First-principles data

formula, space group, system, functional, result, experiment
orthorhombic Bi2Sc5Si2, Cmce, -, r2SCAN meta-GGA, net moment 0.00 μB per atom, -
orthorhombic C4Ti3V, Cmmm, -, r2SCAN meta-GGA, density 5.14 g/cm³; energy above competing phases 14 meV/atom; cohesive energy 7.01 eV/atom; states at Fermi level 0.29 per eV per atom, -
cubic IrNb3, Pm-3n, -, "Eliashberg theory (on r2SCAN's linear response, with PBEsol's spin-orbit correction)", "Sommerfeld coefficient γ in r2SCAN, with any correction for spin-orbit coupling 8.72 mJ/(mol K²); superconducting temperature by anisotropic Eliashberg theory in r2SCAN, with any correction for spin-orbit coupling 2.2 K; electron-phonon coupling λ 0.53; superconducting temperature by isotropic Eliashberg theory 2.0 K; spread of the superconducting gap over the Fermi surface in r2SCAN, with any correction for spin-orbit coupling 44 %; London penetration depth without defects in r2SCAN, with any correction for spin-orbit coupling 65 nm", superconducting temperature = 1.76 K (A15)
Y2Ni4ZnSi3, P-4m2, "(113) surface, no spin", r2SCAN meta-GGA, surface energy 1.70 J/m², -
Sc2Cu2P3, R-3m, -, r2SCAN meta-GGA, energy of formation -1.03 eV per atom, -
orthorhombic Al3N4Sc, Amm2, -, r2SCAN meta-GGA, lattice thermal conductivity along a at 300 K by the Boltzmann equation in r2SCAN 117.43 W/(m K); lattice thermal conductivity along b at 300 K by the Boltzmann equation in r2SCAN 71.88 W/(m K); lattice thermal conductivity along c at 300 K by the Boltzmann equation in r2SCAN 70.18 W/(m K); free path beyond which half of the heat is carried at 300 K by the Boltzmann equation in r2SCAN 88.1 nm; mean lattice thermal conductivity with one isotope of each element at 300 K by the Boltzmann equation in r2SCAN 86.56 W/(m K); share of the heat-carrying phonons' scattering that is by four-phonon collisions at 300 K by the Boltzmann equation in r2SCAN 2.0 %, -
monoclinic GaGe2LiO6, C2/c, -, "Meep, on r2SCAN+U with the gap of HSE06", wire-grid extinction ratio at 193 nm 6.4 dB; wire-grid transmittance at 193 nm 67 %, -
BaAg2SnS4, I222, -, "HSE06 with spin-orbit coupling where it matters, averaged at 300 K, over all directions", mean hole mass in HSE06 0.47 mₑ, -